Computed values

crystal  space group  system  functional  remark  result
Mg$_3$Y$_4$Ga  P4/mmm, tetragonal  -  mBEEF  -  DOS within ~0.4 eV of E$_F$ 0.816 states/eV per atom
ordered MoSe$_{1.5}$Te$_{0.5}$  Pm, monoclinic  point defect In$_{Mo}$ (next to 2 Mo, 5 Se and 1 Te), 1 out of 8  r2SCAN  -  DOS within ~0.4 eV of E$_F$ 0.297 states/eV per atom
rocksalt ScS  Fm$\bar{3}$m, cubic  -  LDA  -  DOS within ~0.4 eV of E$_F$ 0.494 states/eV per atom
CaPd2Ga3  P6/mmm  Al substituting for Ga, 1 in 18  r2SCAN  -  DOS within ~0.4 eV of E$_F$ 0.408 states/eV per atom
Co$_6$NiSi$_7$  C2/m, monoclinic  -  LDA  -  DOS within ~0.4 eV of E$_F$ 0.642 states/eV per atom; spin polarisation near the Fermi level -23.67 %; maximum atom-resolved spin moment 0.527 μ_B
YScAl$_4$  F$\bar{4}$3m, cubic  -  HSE06  -  DOS within ~0.4 eV of E$_F$ 0.436 states/eV per atom
Ta$_2$VRh  P4$_2$/mmc, tetragonal  -  r²SCAN+SOC  -  DOS within ~0.4 eV of E$_F$ 0.801 states/eV per atom
Ti$_5$Ru$_8$Al$_3$  P2/m, monoclinic  point defect V$_{Ti}^{×}$ (next to 1 Al, 8 Ru and 5 Ti), 32-atom simulation cell  SG4  -  DOS within ~0.4 eV of E$_F$ 0.686 states/eV per atom
Y$_4$IrSi$_7$  P$\bar{6}$m2, hexagonal  intermediate defect pair  r2SCAN  doubtful  DOS within ~0.4 eV of E$_F$ 0.335 states/eV per atom
LaIrPdAs$_2$  P4/nmm, tetragonal  point defect Sr$_{La}$, 1 out of 8  r²SCAN+SOC  -  DOS within ~0.4 eV of E$_F$ 0.438 states/eV per atom
B$_3$N$_2$As  P3m1, trigonal  point defect Te$_{As}$ (site 2 of 2), 1 out of 8  GFN1-xTB (tight binding)  -  DOS within ~0.4 eV of E$_F$ 0.182 states/eV per atom
La4Ga2Al  R-3m  Tl substituting for Ga, 1 in 8  BLYP  -  DOS within ~0.4 eV of E$_F$ 0.992 states/eV per atom
In$_3$AlN$_3$As  Pm, monoclinic  -  PBEsol  -  DOS within ~0.4 eV of E$_F$ 0.152 states/eV per atom
KNa2Ga3Te6  C2/m  -  PBEsol  -  DOS within ~0.4 eV of E$_F$ 0.349 states/eV per atom
Hf$_2$Cu$_3$Ga  Fmmm, orthorhombic  -  r2SCAN  -  DOS within ~0.4 eV of E$_F$ 0.641 states/eV per atom
Sr$_4$RuFeO$_8$  Cmmm, orthorhombic  point defect V$_{O}^{×}$ (next to 1 Ru), 28-atom simulation cell  LDA  -  DOS within ~0.4 eV of E$_F$ 0.573 states/eV per atom; spin polarisation near the Fermi level -1.49 %; net spin magnetic moment per cell 10.18 μ_B; maximum atom-resolved spin moment 3.199 μ_B
La$_2$Ni$_3$IrSn$_4$  C222, orthorhombic  point defect Pb$_{Sn}$ (site 2 of 3), 1 out of 12  BEEF-vdW  -  DOS within ~0.4 eV of E$_F$ 0.673 states/eV per atom
YAu$_2$Al$_2$  I4/mmm, tetragonal  point defect V$_{Al}^{×}$, 25-atom simulation cell  r2SCAN  -  DOS within ~0.4 eV of E$_F$ 0.472 states/eV per atom
HfW$_4$O$_{12}$  I4/mmm, tetragonal  point defect Mo$_{W}$, 1 out of 16  r²SCAN+SOC  -  DOS within ~0.4 eV of E$_F$ 0.295 states/eV per atom
Mo$_3$Cr  Pm$\bar{3}$n, cubic  -  PBEsol  -  DOS within ~0.4 eV of E$_F$ 0.771 states/eV per atom
Hf$_3$Ta$_2$Ga$_3$  P$\bar{3}$1m, trigonal  point defect V$_{Ga}^{×}$, 48-atom simulation cell  r2SCAN  -  DOS within ~0.4 eV of E$_F$ 0.536 states/eV per atom
Hf$_2$FeIn  P4/mmm, tetragonal  -  HSE12  -  DOS within ~0.4 eV of E$_F$ 0.424 states/eV per atom
La$_2$PdCu$_3$Al$_4$  P$\bar{4}$m2, tetragonal  -  r2SCAN  -  DOS within ~0.4 eV of E$_F$ 0.616 states/eV per atom
1T-TaS$_2$  -  -  vdW-DF3-opt2  -  DOS within ~0.4 eV of E$_F$ 0.468 states/eV per atom
Zr8C4O3  C2/m  Ge substituting for C (site 3 of 3), 1 in 8  HSE06  -  DOS within ~0.4 eV of E$_F$ 0.272 states/eV per atom
Ta$_4$V$_3$  P6/mmm, hexagonal  point defect Vac$_{Ta}^{×}$ (14-fold site), 28-atom simulation cell  TM  -  DOS within ~0.4 eV of E$_F$ 1.102 states/eV per atom
BaCuO2  P4/mmm  neutral Ba vacancy, 32-atom cell  GAM  -  DOS within ~0.4 eV of E$_F$ 0.717 states/eV per atom
ordered Sr$_2$Al$_{0.5}$Ga$_{2.5}$  Amm2, orthorhombic  -  SG4  -  DOS within ~0.4 eV of E$_F$ 0.614 states/eV per atom
TaW$_2$MoAs$_6$  Cm, monoclinic  -  rev-vdW-DF2  -  DOS within ~0.4 eV of E$_F$ 0.421 states/eV per atom
ζ-Fe2N-type W$_2$C  -  point defect Si$_{C}$, 1 out of 8  r2SCAN  -  DOS within ~0.4 eV of E$_F$ 0.472 states/eV per atom
Ta2VRu5  Pbam  -  r2SCAN  -  DOS within ~0.4 eV of E$_F$ 0.496 states/eV per atom
Ir$_5$Rh$_2$Co$_7$  P3m1, trigonal  -  r2SCAN  -  DOS within ~0.4 eV of E$_F$ 0.943 states/eV per atom; spin polarisation near the Fermi level -28.29 %; maximum atom-resolved spin moment 2.100 μ_B